Calculated properties

## inverse spinel nickel ferrite in Imma
BEEF-vdW results
ΔEf: -1.2 eV atom⁻¹
expt.: NiFe2O4 (cubic, Fd-3m): formation enthalpy -1077 kJ/mol

## rhombohedral titanium trifluoride
PBE+D3 results
ΔEf: -3.3 eV atom⁻¹
expt.: formation enthalpy -1435 kJ/mol (298 K)

## rock salt lanthanum phosphide in Fm-3m
SCAN results
ΔEf: -1.8 eV atom⁻¹
expt.: formation enthalpy -72.2 kcal/mol (NaCl type)

## Ba(IO3)2·H2O in C2/c
vdW-DF3-opt2 results
ΔEf: -1.2 eV atom⁻¹
expt.: formation enthalpy -1337 kJ/mol for Ba(IO3)2(H2O), or -1.155 eV/atom (monoclinic, 298 K)

## spinel zinc gallate
r²SCAN0 results
ΔEf: -2.1 eV atom⁻¹

## L21 Mn2VGa
MS2 results
ΔEf: -0.3 eV atom⁻¹

## CuAl2-type iron digermanide
DFT (LDA) results
ΔEf: -0.1 eV atom⁻¹

## filled skutterudite PrFe4P12
RPBE results
ΔEf: -0.5 eV atom⁻¹